DFT results

formula & case & theory & remark & Schottky barrier for electrons Φ$_{Bn}$ (P away from the contact) [eV] & n-type SBH (polarization into the interface) [eV] & hole Schottky barrier height with polarization pointing away from the interface [eV] & hole SBH at the interface on the head side of the polarization vector [eV] \\
\hline
short-circuited V(001)/BaTiO$_{3}$(001)/V(001) capacitor with a tetragonal P4mm film & 17 cation planes thick, ending in BaO, bcc V strained to fit the film, abrupt single-domain model, polarity named as it started & LDA on r2SCAN+rVV10 geometries & the same calculation in HSE06 missed its lab check; the electrode is strained by up to 5.9%; the film lost most of its polarization as it relaxed; carriers spilled into the film in r2SCAN+rVV10, so barriers and fields reflect a pinned band edge, not the interface; rough, as the potential in the film isn't linear & -0.46 & -0.48 & 2.17 & 2.19 \\